First-principles data

Task: estimate the r2SCAN+rVV10 result for SrAl2As2 (R-3m).
Answer: square root of the per-axis mean-square displacement (MSD) of Sr at 298 K 0.093 Å, square root of the per-axis mean-square displacement (MSD) of Al at 298 K 0.092 Å and square root of the per-axis mean-square displacement (MSD) of As at 298 K 0.085 Å

Task: estimate the r2SCAN meta-GGA result for delafossite copper indium oxide.
Answer: square root of the per-axis mean-square displacement (MSD) of Cu at 298 K 0.113 Å, square root of the per-axis mean-square displacement (MSD) of In at 298 K 0.075 Å and square root of the per-axis mean-square displacement (MSD) of O at 298 K 0.081 Å